{"formula": "Sr2CrRuO6", "sg": "Cmc2_1, #36", "case": "transition: Curie", "xc": "r²SCAN linear response", "Curie-Weiss temperature by linear response [K]": -1070, "magnon bandwidth by linear response [meV]": 236}
{"formula": "BaSrTc2O6", "sg": "Fm-3m, #225", "case": "transition: Néel", "xc": "r²SCAN linear response", "Curie-Weiss temperature by linear response [K]": -1053, "magnon bandwidth by linear response [meV]": 251, "magnon speed by linear response [km/s]": 88.2}
{"formula": "Co2SeS3", "sg": "Pm, #6", "case": "transition: Curie", "xc": "PBE linear response", "Curie-Weiss temperature by linear response [K]": 425, "magnon bandwidth by linear response [meV]": 355}
{"formula": "CaMnAs2", "sg": "P2_1/m, #11", "case": "transition: Néel", "xc": "r²SCAN linear response", "Curie-Weiss temperature by linear response [K]": -2766}
{"formula": "L21 Co2FeSi", "case": "transition: Curie", "xc": "PBE linear response", "Curie-Weiss temperature by linear response [K]": 1120, "magnon bandwidth by linear response [meV]": 766, "spin-wave stiffness by linear response [meV Å²]": 279, "lab value": "Curie-Weiss temperature 1150 K (Heusler), spin-wave stiffness 705 meV Å² (Heusler, 298 K)"}
{"formula": "BaFe2Se4", "sg": "I4/m", "case": "transition: Néel", "xc": "r²SCAN linear response", "Curie-Weiss temperature by linear response [K]": -2184, "magnon bandwidth by linear response [meV]": 235, "magnon speed by linear response [km/s]": 103.5}
{"formula": "chromium(II) oxide", "sg": "P4_2/mmc, #131", "case": "transition: Néel", "xc": "r²SCAN linear response", "Curie-Weiss temperature by linear response [K]": -581, "magnon bandwidth by linear response [meV]": 127, "magnon speed by linear response [km/s]": 41.2}
{"formula": "NdCrS3", "sg": "Pnma", "xc": "r²SCAN linear response", "Curie-Weiss temperature by linear response [K]": -20, "magnon speed by linear response [km/s]": 11.8}